r2SCAN+U predicts that Rb₂CoF₅ (space group Pmmm, orthorhombic) has an electric field gradient (EFG) Vzz at cobalt nuclei of 20.2 ×10²¹ V/m², a Co-site field-gradient asymmetry parameter of 0.60, a Co quadrupolar coupling magnitude of 205 MHz and a maximum cobalt nuclear quadrupole resonance (NQR) frequency of 42.3 MHz.
r2SCAN+rVV10 predicts that Bi₃SbTe₂ (space group C2/c, monoclinic) has an electric field gradient (EFG) Vzz at antimony nuclei of 5.32 ×10²¹ V/m², a Sb-site field-gradient asymmetry parameter of 0.63, a Sb quadrupolar coupling magnitude of 69.8 MHz and a maximum antimony nuclear quadrupole resonance (NQR) frequency of 19.6 MHz.
r2SCAN+U predicts that SnW(PO₄)₂ (space group C2/m, monoclinic) has an electric field gradient (EFG) Vzz at tin nuclei of -8.46 ×10²¹ V/m², a Sn-site field-gradient asymmetry parameter of 0.70, an electric field gradient (EFG) Vzz at tungsten nuclei of 32.2 ×10²¹ V/m², a W-site field-gradient asymmetry parameter of 0.55, an electric field gradient (EFG) Vzz at phosphorus nuclei of -3.07 ×10²¹ V/m² and a P-site field-gradient asymmetry parameter of 0.24.
r²SCAN predicts that CrCo₅Al₄ (space group P4/mmm, tetragonal) has an electric field gradient (EFG) Vzz at chromium nuclei of -1.57 ×10²¹ V/m², a Cr-site field-gradient asymmetry parameter of 0.00, a Cr quadrupolar coupling magnitude of 5.69 MHz and a maximum chromium nuclear quadrupole resonance (NQR) frequency of 2.84 MHz.